First-principles data

| formula | space group | theory | remark | result |
|---|---|---|---|---|
| La2Yb2Te5 | Pmc21, No. 26 | r2SCAN+rVV10 | - | volume 32.6 Å³ per atom |
| Nb6Si | C2/m, No. 12 | r2SCAN meta-GGA | - | formation energy -0.23 eV per atom |
| Hf2NbO6 | P21/c, No. 14 | r2SCAN meta-GGA | the magnetic order is undecided | largest atomic moment 0.50 μB; magnetisation 0.11 T; size of the spin polarisation at Fermi level 100 %; lead of parallel spins over the best other order 0.0 meV per magnetic atom |
| Zn3O | P3m1, No. 156 | r2SCAN meta-GGA | - | density 6.52 g/cm³; energy above competing phases 179 meV/atom; cohesive energy 2.45 eV/atom; states at Fermi level 0.18 per eV per atom |